Simulation summary

Na2NpPuS4 (P2/m) by r2SCAN -> volume 24.0 Å³/atom